Computed values

Compound  Space group  Case  Theory  Remark  Result
CuGePS  R3m  [0001], [1-100] shear strain component = +3%  HSE  doubtful  calculated minimum vertical band gap 0.636 eV
Mg4Sc6HfZr  I4/mmm  +2% biaxial strain in the (001) plane  rev-vdW-DF2  -  electronic density of states near the Fermi level (within about 0.4 eV) 1.134 states/eV per atom